DFT results

With r2SCAN, we obtain for Ta on Al's site in Al3Sc (Pm-3m) (remark: not checked against measurements) a defect formation energy relative to the lowest-energy Ta site at the Al-rich limit where a native defect becomes spontaneous of 2.74 eV, a defect formation energy relative to the lowest-energy Ta site at the Sc-rich limit where a native defect becomes spontaneous of 0.00 eV and a relative formation energy of Ta (most stable site = 0) at chemical potentials midway between the two limits of 1.01 eV. With RPBE, we obtain for $\mathrm{Ta_{Cu}}$ in CuAl$_2$ (copper dialuminide) (I4/mcm) (remark: not checked against measurements) a defect formation energy relative to the lowest-energy Ta site at the Cu-rich limit where a native defect becomes spontaneous of 1.72 eV, a defect formation energy relative to the lowest-energy Ta site at the Al-rich limit where a native defect becomes spontaneous of 0.58 eV and a relative formation energy of Ta (most stable site = 0) at chemical potentials midway between the two limits of 1.15 eV.